Simulation summary

Formula; Case; Method; Remark; Result
unsupported (010) nanosheet comprising 8 cationic layers of orthorhombic Pca21-HfO2; c-axis polarization, substitution of 2 F for one O on both sides of the slab (2 per side, cell area 26 Å²); one-shot HSE06 on r2SCAN+rVV10 orbitals and geometries; not checked against measurements; "E_surf (mean of both faces, relative to the crystal and free HF and H2O at 0 K) -1.02 J/m²; total energy referenced to the monoclinic (P21/c) bulk crystal and isolated HF and H2O at T = 0 K -138.6 meV per cation; total energy of the corresponding bulk phase relative to the bulk m-phase (P21/c) 71.9 meV per cation; reaction energy relative to the bare film per O replaced by 2 F, consuming HF and releasing H2O (negative if favorable) -2.430 eV; ionisation potential shift relative to the clean slab (measured from the bulk valence band maximum, averaged over the two faces) -0.08 eV"
free-standing (-101) slab of monoclinic (P21/c) ZrO2 with 8 cation layers; each face losing 1 O per 35 Å² and gaining 2 Cl for every O lost; one-shot HSE06 on r2SCAN+rVV10 orbitals and geometries; not checked against measurements; "E_surf (mean of both faces, relative to the crystal and free HCl and H2O at 0 K) 0.38 J/m²; total energy referenced to the monoclinic (P21/c) bulk crystal and isolated HCl and H2O at T = 0 K 103.9 meV per cation; reaction energy relative to the bare film per O replaced by 2 Cl, consuming HCl and releasing H2O (negative if favorable) -2.188 eV; ionisation potential shift relative to the clean slab (measured from the bulk valence band maximum, averaged over the two faces) 2.32 eV"
a free-standing (100) film of 8 cation layers cut from tetragonal (P42/nmc) Hf0.5Zr0.5O2; indexed on a 3.6 × 3.6 × 5.2 Å cell, Hf and Zr in alternate planes, with 2 H2O taken up on each face per 37 Å² cell; LDA on r2SCAN+rVV10 geometries; the same calculation in r2SCAN+rVV10 missed its lab check; E_surf (mean of both faces, relative to the crystal and free H2O at 0 K) 0.02 J/m²